Crystal & Space group & Case & Theory & Result \\
\hline
MoWAg2CuAl3 & Pm, #6 & 2 + 2 superlattice & PET-MAD-S 1.6 (machine-learned potential) & shear modulus (Hill average) 56.43 GPa; Young's modulus (Hill average) 151.3 GPa; Poisson's ratio (Hill average) 0.341; longitudinal speed of sound in a polycrystal 5.162 km/s; transverse speed of sound in a polycrystal 2.535 km/s; elastic Debye temperature 342.7 K \\
MgHfZrPd & P4mm, #99 & - & PET-MAD-S 1.6 (machine-learned potential) & shear modulus (Hill average) 41.01 GPa; Young's modulus (Hill average) 105.4 GPa; elastic constant C11 135.6 GPa; elastic constant C12 49.19 GPa; elastic constant C13 68.15 GPa; elastic constant C33 95.40 GPa \\